First-principles data

trigonal In5GaSe3S3 (P3m1, trigonal), +0.75% (0001) biaxial strain
functional: DFT (LDA)
strain energy: 0.855 meV/atom
average in-plane normal stress (+ tensile, − compressive): 0.697 GPa

SiSn (Fmmm), -0.8% biaxial strain in the (010) plane
functional: DFT (r2SCAN)
strain energy: 1.390 meV/atom
average in-plane normal stress (+ tensile, − compressive): -0.977 GPa